First-principles data

Calculations on LaPt2Si2 in I4/mmm with PBEsol yield an electronic density of states near the Fermi level (within about 0.2 eV) of 0.608 states/eV per atom.